According to hybrid DFT (HSE06), KCrTeO6 (P312) has a calculated VBM–CBM gap of 2.55 eV.

According to r2SCAN+rVV10, Sc2BiTe (#166) has a calculated VBM–CBM gap of 0.00 eV.